First-principles data

According to r²SCANh, Ca7AgZn8O16 (Pmn21) has a heat of formation of -2.2 eV/atom.
According to rev-vdW-DF2, tetragonal Hg2 Rh1 (No. 123) has a heat of formation of 0.0 eV/atom. As measured, Hg2 Rh1 (P4/mmm) has a formation enthalpy of -13.6 kcal/mol (vapour pressure).
At the PBEsol level, tetragonal Hf1 N3 Zr2 (No. 139) shows a heat of formation of -1.9 eV/atom.
At the r²SCAN+rVV10 level, trigonal CH (No. 164) shows a heat of formation of -0.1 eV/atom.
According to r²SCAN+rVV10, ZrPt2Sn3 (P-4m2) has a heat of formation of -0.8 eV/atom.
According to r²SCAN+D4, monoclinic Mo1 Se14 V6 (No. 8) has a heat of formation of -0.8 eV/atom.
According to r2SCAN, cubic B1 La3 Sb1 (No. 221) has a heat of formation of -0.6 eV/atom.
At the r2SCAN level, orthorhombic Li2 Mo3 S10 V2 (No. 63) shows a heat of formation of -1.1 eV/atom.
At the r2SCAN level, monoclinic Mo1 O6 Tl2 (No. 15) shows a heat of formation of -1.4 eV/atom.
At the r2SCAN level, monoclinic N15 Nb6 Zr7 (No. 12) shows a heat of formation of -1.5 eV/atom.
According to PBEsol, cubic Cd3 F18 Y4 (No. 217) has a heat of formation of -3.4 eV/atom.
According to r2SCAN, rhombohedral B4 C2 Sr1 Th1 (No. 166) has a heat of formation of -0.4 eV/atom.